Simulation summary

| Formula | Case | Functional | Guest-induced pore widening (mean lateral shift of the nearest atoms away from the guest) [Å] | Maximum displacement of the membrane atoms [Å] | Total spin moment M_s [μ_B] |
|---|---|---|---|---|---|
| one HF molecule on free-standing monolayer h-BN with a triangular nine-atom hole (six B and three N) whose 9 rim atoms each carry one H | in its well within the opening | r2SCAN+rVV10 | -0.03 | 0.40 | 0.00 |